Calculated properties

1. Ta2W, (001) film, about 10 Å thick: HSEsol DOS within ~0.2 eV of EF 0.397 states/eV per atom
2. Co2Ni3 intermetallic [I4/mmm], (110) surface, 5.2 Å film: r2SCAN net magnetic moment μ 1.2 μB/atom